Calculated properties

Formula; Symmetry; Theory; Result
orthorhombic rubidium lutetium manganese selenide (RbLuMnSe3); Cmcm; r2SCAN+rVV10; "crystal density 5.53 g/cc; formation energy with respect to competing phases -5 meV/atom; cohesive energy 4.46 eV/atom"
ZrNi2Si2; I4/mmm; r²SCAN; "crystal density 6.48 g/cc; cohesive energy 5.71 eV/atom; electronic DOS g(E_F) 0.51 per eV per atom"